DFT results

crystal; system; method; remark; integrated spin magnetization in the atom's Voronoi volume [electrons]
zinc-blende silicon carbide; rhodium-on-silicon substitution (Rh_Si), 3C polytype, charge 0, spin 1/2, about C3v symmetry, nucleus: C with 3 Si at 1.87 to 1.89 Å and 1 Rh at 1.99 Å, 1.99 Å from the atom with the most spin, mean of 3 alike; r2SCAN on HSE06 geometries; -; 0.032
zinc-blende Si0.5Ge0.5; boron-on-silicon substitution adjacent to an interstitial fluorine atom (B_Si–F_i), an ordered alloy, charge -1, spin 1/2, about C3v symmetry, nucleus: Si with 4 Ge at 2.39 to 2.40 Å, 5.55 Å from the atom with the most spin, mean of 3 alike; r2SCAN on HSE06 geometries; "this charge is never the stable one; probably depends on the cell's size"; 0.026